DFT results

fluorinated (-111) surface of monoclinic HfO2 with 18.3 F atoms per nm², C atom (bonded to 3 H and C) of intact adsorbed AlMe2(OiPr), θ = 0.76 nm⁻² / HSE06 ΔSCF on r2SCAN+rVV10 geometries (remark: not checked against measurements; the surface is metastable, as it has a lower form; a bond of the surface opens) / C 1s binding energy minus that of C bonded to 3 H and one C in gaseous AlMe2(OiPr): 1.69 eV
α-quartz SiO2(10-10) with 7.6 vicinal silanols per nm², etch step (*O)Si(OH)3 + H2O(g) → *OH + Si(OH)4(g) (H2O breaking the last Si-O back bond, with a neighbouring group of the surface as the proton's relay; once the site has reacted with 2 H2O), simulation cell of 1.31 nm² / r2SCAN+rVV10 / Si-O distance at the transition state (a bond that the reaction forms): 1.84 Å / O···H distance in the TS, shorter of the two bonds that form: 1.03 Å / O-H bond length at the saddle point, longer of two new bonds: 1.20 Å / O-H bond length at the saddle point, shorter of two broken bonds: 1.20 Å / O···H distance in the TS, longer of the two bonds that break: 1.58 Å / scissile Si–O bond length in the transition structure: 1.86 Å